{"compound": "tetragonal ZnSnSe2", "space_group": "P4mm", "method": "vdW-DF-cx", "volume [Å³/atom]": 25.0}